Computed values

formula & symmetry & method & absorption of a small sphere in water (400 to 700 nm) [μm²/μm³] & absorption of a small sphere in water (700 to 1350 nm) [μm²/μm³] \\
\hline
CaPd$_3$Au$_2$ & P6/mmm & r2SCAN & 19 & 4.7 \\
Th(BH$_4$)$_3$ & Fm$\bar{3}$c & r2SCAN & 3.0 & 30 \\